HSE06 on r²SCAN geometries gives an In atom (bonded to 6 O; 3.65 Å from the defect) at an O vacancy holding one H (charge -1; as H on metal; the missing O was bonded to 3 In and 1 Ga; nearest metals Ga at 1.6 Å, In at 2.3 Å, In at 2.6 Å, In at 3.0 Å and In at 3.6 Å) in amorphous In-Ga-O with In:Ga = 3:1 (remark: such values missed their lab check, which had only other elements; a learned potential made the glass; it may ionize in a larger cell; metals trap two of the electrons, and in HSE06 such forms are almost never as stable as charge +1) a quadrupole coupling C_Q of ¹¹⁵In of 83 MHz. GGA-PBEsol predicts that Rh adatom on Rh(111), ε_biax = −3% has a distance to the nearest Rh atom (at the easiest hop's saddle) of 2.40 Å, a height above the clean surface's outermost atom (at the easiest hop's saddle) of 1.96 Å, a Bader charge (at the easiest hop's saddle) of 0.03 e and a magnitude of its Hirshfeld spin moment (at the easiest hop's saddle) of 0.00 μB. r²SCAN + a Boltzmann size-effect model gives the ruthenium silicide Ru2Si (Pnma) (J ⟂ [100] within the (011) surface plane, single crystal, Fuchs-Sondheimer-type diffuse surfaces with p = 0) (remark: not checked against measurements; its bulk resistivity comes from a calculation that missed its lab check) a square-wire resistivity at 295 K (5 nm wide) of 65.2 μΩ cm, a square-wire resistivity at 295 K (10 nm wide) of 53.1 μΩ cm and a square-wire resistivity at 295 K (20 nm wide) of 47.2 μΩ cm. r²SCAN predicts that substitutional Ru at the Al site of the Σ5 (210)[001] symmetric tilt grain boundary in CsCl-type RuAl (most stable position, 1 antisite/1.19 nm²) has a shortest Ru-Ru distance from the antisite atom of 2.56 Å, a shortest Ru-Al distance from the antisite atom of 2.76 Å, a Bader charge of the Ru antisite atom of -0.05 e, a Hirshfeld magnetic moment of the Ru antisite atom of 0.76 μB and a Voronoi volume of the Ru antisite atom of 14.2 Å³. LAK on r²SCAN geometries gives an O atom (bonded to 4 In; 3.70 Å from the defect) at an O vacancy (charge 0; the missing O was bonded to 3 In; nearest metals In at 2.0 Å, Zn at 2.2 Å, In at 2.4 Å, In at 2.5 Å and In at 2.9 Å) in amorphous multicomponent oxide with In, Ga and Zn cations in a mole ratio of 5:1:3 (remark: such values missed their lab check; a learned potential made the glass; the structure isn't a minimum in HSE06; it may ionize in a larger cell) a quadrupole coupling C_Q of ¹⁷O of 3.85 MHz. DD-r²SCAN gives Pt on Si's site in diamond cubic Si (Fd-3m) (net spin 0 μB at charge +2 and 1 μB at charge +1) (remark: from an extrapolated curve; such barriers missed their lab check, and real ones can be far lower) a classical capture barrier from the configuration-coordinate curves (electron capture at charge +2) of 2.04 eV. optB88-vdW//r²SCAN+rVV10 predicts that the reaction MeSO3H → O3SMe* + H* (by O-H scission; MeSO3H = methanesulfonic acid) on a-HfO2 with an OH site density of 6.7 sites/nm² (1.19 nm² of surface per supercell) (remark: not checked against measurements; one patch of a glass that a learned potential made) has a reaction energy (from the separated reactants to the adsorbed products) of -1.98 eV. HSE06 on r²SCAN+rVV10 geometries predicts that wurtzite-type ZnO with magnesium substituted on 33.3% of the cation sites ((0001) film biaxially strained by +2%, one Zn32Mg16O48 SQS, P reversal in 48 f.u., lowest path found, path unconstrained) (remark: not checked against measurements) has a switching barrier of 47.9 meV per formula unit. one-shot HSE06 on r²SCAN+rVV10 orbitals and geometries predicts that a free-standing (111) film of 3 cation layers cut from monoclinic (P21/c) Hf0.5Zr0.5O2 (Hf and Zr in alternate planes, with 4 × (O replaced by 2 F) on each face per 49 Å² cell) (remark: this method missed its lab check; the k-mesh can miss a band edge) has an ionisation energy (from the bulk band edge, mean of both faces) of 10.66 eV. r²SCAN+rVV10 predicts that layered hexagonal (held flat) AlN with B on 12.5% of the cation sites and Y on 12.5% of the cation sites (stress-free, one quasi-random Al36B6Y6N48 cell) has a mean Bader charge of Al of 2.51 e, a mean Bader charge of Y of 1.98 e, a mean Bader charge of B of 2.22 e and a mean Bader charge of N of -2.41 e. r²SCAN predicts that a Zn atom (neighbours O at 1.94, 1.98, 2.17 and 2.26 Å; nearest metal Ga at 2.72 Å; 2.15 Å from the defect) at an O vacancy (charge +1; the missing O was bonded to 1 In, 1 Ga and 2 Zn; nearest metals Zn at 2.2 Å, Ga at 2.3 Å, In at 2.5 Å, Zn at 2.7 Å and Zn at 2.9 Å) in amorphous In-Ga-Zn oxide (In:Ga:Zn = 1:1:2) (remark: not checked against measurements; a learned potential made the glass; the isotropic part lacks core polarization; this form is never the stable one in HSE06) has an isotropic ⁶⁷Zn hyperfine coupling of 109 MHz, a principal ⁶⁷Zn hyperfine value (smallest in size) of 99.0 MHz, a principal ⁶⁷Zn hyperfine value (middle in size) of 107 MHz and a principal ⁶⁷Zn hyperfine value (largest in size) of 120 MHz. ωB97M-V//r²SCAN+rVV10 gives atomic F adsorbed on InP(100)-(2×2), ending in P dimers with one H each (coverage of 0.72 × 10¹⁴ cm⁻²) (remark: not checked against measurements; a bond of the surface opens) an adsorption energy (negative if bound) of -3.24 eV and an adsorption energy (against half a free F2 molecule) of -2.43 eV. rev-vdW-DF2 gives surface-bound CH3CHCH2 on silicon-terminated CoSi2(111) (remark: this method missed its lab check) an adsorption energy (negative if bound) of -0.65 eV and a formation energy (against CH4(g) and H2(g)) of 2.18 eV. LAK on r²SCAN geometries gives an O atom (neighbours Zn at 1.92 Å (which has 4 O), Ga at 1.94 Å (4 O), Zn at 1.96 Å (4 O); 2.64 Å from the defect) at an O vacancy holding one H (charge -1; as H on metal; the missing O was bonded to 2 Ga and 1 Zn; nearest metals Ga at 1.9 Å, Zn at 2.1 Å, Ga at 2.7 Å, Ga at 3.1 Å and Zn at 3.4 Å) in non-crystalline InGaZnO4 (remark: such values missed their lab check; a learned potential made the glass; it may ionize in a larger cell; metals trap two of the electrons, and in HSE06 such forms are almost never as stable as charge +1; the sign means little, as η is near 1) a quadrupole coupling C_Q of ¹⁷O of -3.16 MHz and a field-gradient asymmetry η of 0.95. RPBE//rev-vdW-DF2 gives CH3CH(ads) → CH3(ads) + CH(ads) on mixed-terminated (Al/Ir) IrAl(110) (remark: not checked against measurements) a reaction energy (each species adsorbed separately) of 0.33 eV. r²SCAN gives a substitutional Ca impurity at the Si site in ordered Ge0.25Si0.75 (P-4m2) (chemically ordered alloy, 2g lattice site, coordination shell of 2 Si and 2 Ge with mean radius 2.38 Å) (remark: this charge state isn't settled) a distance from the Ca atom to its nearest neighbour, Si (charge 0) of 2.82 Å and a displacement of the Ca atom from the lattice site (charge 0) of 0.98 Å. HSE06 on r²SCAN+rVV10 geometries predicts that an isolated slab with 8 metal-atom layers built from bulk ferroelectric Pca21 ZrO2 in the (011) orientation (polar c axis, OH⁻ groups added to the positive face and H⁺ ions to the negative face, 2 of each per 38 Å² surface cell) (remark: not checked against measurements; sensitive to the arrangement of H; the k-mesh can miss a band edge) has an electron affinity (from the bulk band edge, polarization's positive face) of 0.99 eV and an electron affinity (from the bulk band edge, polarization's negative face) of 0.37 eV. ωB97X-D3(BJ) gives the gas-phase ligand-exchange reaction Nb(CH3)3Cl2 + AlCl3 → Nb(CH3)2Cl3 + Al(CH3)Cl2 a Nb-Cl distance (new bond in the first product) of 2.27 Å, a Nb-Cl Mayer bond order (new bond in the first product) of 1.08, a Hirshfeld charge on the Nb in the first product of 0.77 e, a Al-C distance (new bond in the second product) of 1.93 Å, a Al-C Mayer bond order (new bond in the second product) of 1.13 and a Hirshfeld charge on the Al in the second product of 0.56 e. r²SCAN+rVV10//rev-vdW-DF2 predicts that the reaction AlFI* → AlI* + F* on Al/Co-terminated CoAl(110) (remark: the same calculation in rev-vdW-DF2 missed its lab check; a bond is so stretched that an adsorbate may be little more than its pieces; the slab's lower magnetic state isn't used) has an activation barrier from the adsorbed reactant of 1.60 eV. r²SCAN+rVV10 gives the reaction O-H* + Si(nPr)(OMe)3 → O-Si(nPr)(OMe)2* + MeOH (Si(nPr)(OMe)3 = trimethoxy(propyl)silane) on methylated amorphous SiO2 (a model of SiOCH), with 2.8 Si-CH3 and 1.4 OH per nm² (1.45 nm² cell) (remark: one patch of a glass that a learned potential made; the slab may have a lower form) a length of the new Si-O bond in the product of 1.64 Å. r²SCAN+rVV10//rev-vdW-DF2 predicts that the reaction Ta(N(CH3)2)2(NH3)* → Ta(N(CH3)2)(NH3)* + N(CH3)2* on N-terminated ε-TaN(10-11) (remark: the same calculation in rev-vdW-DF2 missed its lab check; close to its periodic image, so may depend on the cell's size) has an activation barrier from the adsorbed reactant of 0.94 eV. CCSD(T)//ωB97X-D3(BJ) gives the gas-phase dissociation SiMe(OMe)2 → Si(OMe)2 + CH3 (remark: not checked against measurements) a bond dissociation energy at 0 K of 1.65 eV. r²SCAN predicts that near-interface V_N in a SiO2/Si3N4 stack (depth 3.6 Å in a-Si3N4 from interface 2, site with 3 Si bonds, Fermi level at the a-Si3N4 valence-band maximum, referenced to N2 molecules) (remark: one site in one model; not converged with the cell's size; not checked against measurements) has a formation energy (charge +1) of 2.98 eV. PBEsol on rescaled r²SCAN geometries (VASP) gives oxygen replacing phosphorus at the intrinsic stacking fault on the (111) plane in gallium phosphide GaP (F-43m) (net charge +1 e) (remark: not checked against measurements; uncertain by about 0.005 eV from the potential step across the fault) a segregation energy (on the site nearest the fault plane, negative if bound, from the side of the polar fault on which the guest's energy is lower) of -0.006 eV and a segregation energy (on the lowest site near the fault, negative if bound, from the side of the polar fault on which the guest's energy is lower) of -0.017 eV.